formula, symmetry, functional, compression modulus [GPa]
perovskite-type BNdRh3, -, r2SCAN, 185
hexagonal GaMg2Ni, No. 194, r2SCAN, 76